Computed values

crystal; space group; system; method; remark; result; observed
CoFe4; #69; +1% [010] uniaxial strain; GGA-PBE; -; average volume per atom 12 Å3/atom; -
Cu2FI; Pmc21; -; HSEsol; -; calculated minimum vertical band gap 2.435 eV; -
IrTiO4; #65; -; PW91; -; lowest optical phonon frequency at Γ (imaginary shown as negative) -89.32 1/cm; -
SnSSe; #10; uniaxial [001] strain of +3%, laterally clamped; PBE+D3(BJ); -; "energy difference ΔE with respect to the unstrained lattice 7.222 meV per atom; uniaxial tensile stress (negative in compression) 3.105 GPa"; -
In; I41/amd; -; SCAN; -; "DOS within ~0.2 eV of EF 0.559 states/eV per atom; ⟨vF⟩ 12.66 10⁵ m/s"; -
Al2GaP3; #156; -1.5% (11-20) biaxial strain, out-of-plane dimension fixed; GFN1-xTB (tight binding); -; "energy difference ΔE with respect to the unstrained lattice 4.969 meV per atom; mean in-plane stress (negative in compression) -2.609 GPa"; -
VNiTe4; #11; uniaxial [010] strain of +2.4%, laterally clamped; GGA-PBEsol; -; calculated bandgap 0.0 eV; -
Nb2PdS3Se3; #8; -1.6% [010] uniaxial strain; PBE+D3(BJ); -; average volume per atom 20 Å3/atom; -
ordered CdS0.5Se0.25Te0.25; #156; P3m1 configuration, 10% heteroatomic pairs; GGA-PBEsol; -; formation energy per atom -0.5 eV/atom; -
rock-salt InP; Fm-3m; -; GGA-PBEsol; -; "DOS within ~0.2 eV of EF 0.528 states/eV per atom; ⟨vF⟩ 7.472 10⁵ m/s; G_Hill 40.92 GPa; E_VRH 105.9 GPa; elastic constant C11 173.6 GPa; elastic constant C12 41.96 GPa"; "InP (F-43m): Young's modulus = 86 GPa; InP (zincblende, F-43m): shear modulus = 36.5 GPa (isotropic polycrystal average)"
Ga3Ge2; #166; at the lattice parameters of Sn3Ge2; optB88-vdW; -; calculated bandgap 0.0 eV; -
CuCoF3; R-3c; -; PBE+U; -; average volume per atom 12 Å3/atom; -
Mg2PbI6; #160; -; MACE-MPA-0+D3(BJ) (machine-learned potential); without LO-TO splitting; ω_max(Γ) 294 1/cm; -
Ga6AsSb5; #8; -; PET-MAD-S 1.6 (machine-learned potential); -; average volume per atom 28 Å3/atom; -
Ga5Y2BN8; #156; 9 GPa; PET-OMat-S (machine-learned potential); -; average volume per atom 12 Å3/atom; -
PtPdSi2; Pm; -; r²SCAN; -; "ρ 9.927 g/cm3; mean NN distance 2.426 angstrom; lattice parameter along the a axis 8.212 angstrom; b-axis length 3.549 angstrom; unit cell dimension c 8.235 angstrom; interaxial angle β in the conventional cell 94.33 °"; -